First-principles data

Crystal	Space group	Case	Functional	Remark	Result
alpha-Al2O3	R-3c	As on Al's site, charge -2	r2SCAN	such values missed their lab check	initial-state O 1s binding-energy shift from the perfect crystal (mean over 3 atoms 2.0 Å from the defect's centre) -0.81 eV; initial-state O 1s binding-energy shift from the perfect crystal (mean over 3 atoms 2.8 Å from the defect's centre, the lower in value of 2 sorts there) -1.83 eV; initial-state O 1s binding-energy shift from the perfect crystal (mean over 3 atoms 2.8 Å from the defect's centre, the higher in value of 2 sorts there) -0.59 eV; initial-state O 1s binding-energy shift from the perfect crystal (mean over 3 atoms 4.7 Å from the defect's centre) -0.96 eV
α-quartz SiO2	P3221	S on O's site, charge +2	r2SCAN	such values missed their lab check; metastable, as the same atoms form a lower defect	initial-state O 1s binding-energy shift from the perfect crystal (one atom 2.3 Å from the defect's centre) 5.27 eV; initial-state O 1s binding-energy shift from the perfect crystal (one atom 2.5 Å from the defect's centre) 2.45 eV; initial-state O 1s binding-energy shift from the perfect crystal (one atom 2.7 Å from the defect's centre) 2.27 eV; initial-state O 1s binding-energy shift from the perfect crystal (one atom 2.8 Å from the defect's centre) 2.21 eV; initial-state O 1s binding-energy shift from the perfect crystal (one atom 3.0 Å from the defect's centre, the lower in value of 2 sorts there) 2.04 eV; initial-state O 1s binding-energy shift from the perfect crystal (mean over 2 atoms 3.0 Å from the defect's centre, the higher in value of 2 sorts there) 2.17 eV
HfZrO4	Pc	vacancy of O next to a vacancy of O, polar orthorhombic phase, Hf and Zr in alternate (001) planes, charge +2, on the O site with 2 Hf at 2.04 to 2.13 Å and 1 Zr at 2.17 Å and the O site with 2 Hf at 2.12 to 2.24 Å and 2 Zr at 2.15 to 2.26 Å	r2SCAN	such values missed their lab check	initial-state O 1s binding-energy shift from the perfect crystal (one atom 3.7 Å from the defect's centre) 0.65 eV; initial-state O 1s binding-energy shift from the perfect crystal (one atom 3.8 Å from the defect's centre) 0.29 eV; initial-state O 1s binding-energy shift from the perfect crystal (one atom 3.9 Å from the defect's centre) 0.25 eV; initial-state O 1s binding-energy shift from the perfect crystal (one atom 4.1 Å from the defect's centre) 0.34 eV; initial-state O 1s binding-energy shift from the perfect crystal (one atom 4.6 Å from the defect's centre) 0.50 eV
monoclinic ZrO₂	-	Oᵢ-Cl_O pair, q = +1, 3-fold coordinated O site, host O–Zr bond lengths 2.05–2.16 Å	r2SCAN	such values missed their lab check	initial-state O 1s binding-energy shift from the perfect crystal (one atom 1.4 Å from the defect's centre) 2.07 eV; initial-state O 1s binding-energy shift from the perfect crystal (one atom 2.3 Å from the defect's centre) 0.17 eV; initial-state O 1s binding-energy shift from the perfect crystal (one atom 2.6 Å from the defect's centre) 2.69 eV; initial-state O 1s binding-energy shift from the perfect crystal (one atom 2.7 Å from the defect's centre) 0.35 eV; initial-state O 1s binding-energy shift from the perfect crystal (one atom 2.9 Å from the defect's centre) 0.24 eV; initial-state O 1s binding-energy shift from the perfect crystal (one atom 3.2 Å from the defect's centre) 0.30 eV
InGaZnO₄	No. 10	Va_O-Va_O pair, row-ordered Ga/Zn, charge state +2, at the O site coordinated by 1 Zn (1.98 Å) and 3 In (2.15–2.17 Å)	r2SCAN	such values missed their lab check	initial-state O 1s binding-energy shift from the perfect crystal (mean over 2 atoms 4.3 Å from the defect's centre) 0.69 eV; initial-state O 1s binding-energy shift from the perfect crystal (mean over 2 atoms 5.4 Å from the defect's centre) 0.99 eV
m-HfO₂	-	P_O center, q = +1, 3-fold coordinated O site, host O–Hf bond lengths 2.04–2.14 Å	r2SCAN	such values missed their lab check	initial-state O 1s binding-energy shift from the perfect crystal (one atom 2.1 Å from the defect's centre) 1.75 eV; initial-state O 1s binding-energy shift from the perfect crystal (one atom 2.7 Å from the defect's centre, the lower in value of 2 sorts there) 0.02 eV; initial-state O 1s binding-energy shift from the perfect crystal (one atom 2.7 Å from the defect's centre, the higher in value of 2 sorts there) 0.47 eV; initial-state O 1s binding-energy shift from the perfect crystal (one atom 2.8 Å from the defect's centre) 0.36 eV; initial-state O 1s binding-energy shift from the perfect crystal (mean over 2 atoms 2.9 Å from the defect's centre, the lower in value of 2 sorts there) 0.28 eV; initial-state O 1s binding-energy shift from the perfect crystal (one atom 2.9 Å from the defect's centre, the higher in value of 2 sorts there) 0.34 eV
anatase (TiO₂)	-	F_O-Al_Ti pair, in the q = 0 charge state	r2SCAN	such values missed their lab check	initial-state O 1s binding-energy shift from the perfect crystal (one atom 2.0 Å from the defect's centre) -0.21 eV; initial-state O 1s binding-energy shift from the perfect crystal (mean over 2 atoms 2.1 Å from the defect's centre) -0.30 eV; initial-state O 1s binding-energy shift from the perfect crystal (one atom 2.2 Å from the defect's centre) -0.32 eV; initial-state O 1s binding-energy shift from the perfect crystal (one atom 2.8 Å from the defect's centre) -0.26 eV; initial-state O 1s binding-energy shift from the perfect crystal (one atom 3.4 Å from the defect's centre) 0.12 eV; initial-state O 1s binding-energy shift from the perfect crystal (mean over 2 atoms 3.5 Å from the defect's centre) 0.02 eV
rutile SnO₂	-	Ca_Sn center, in the q = -2 charge state	r2SCAN	such values missed their lab check	initial-state O 1s binding-energy shift from the perfect crystal (mean over 4 atoms 2.2 Å from the defect's centre, the lower in value of 2 sorts there) -1.79 eV; initial-state O 1s binding-energy shift from the perfect crystal (mean over 2 atoms 2.2 Å from the defect's centre, the higher in value of 2 sorts there) -1.62 eV; initial-state O 1s binding-energy shift from the perfect crystal (mean over 4 atoms 3.6 Å from the defect's centre) -0.62 eV